[LDA] Zr2Ti4NbN7 in R-3m, +1.5% biaxial strain in the (0001) plane: density of electronic states g(E) within roughly 0.4 eV on either side of the Fermi level = 0.408 states/eV per atom